Simulation summary

Crystal; Symmetry; Theory; Distance between the nearest tantalum and niobium atoms [Å]; Distance between the nearest tantalum and gold atoms [Å]
orthorhombic Ta₄Nb₃Au; Pmmm; DFT (r2SCAN); 2.78; 2.85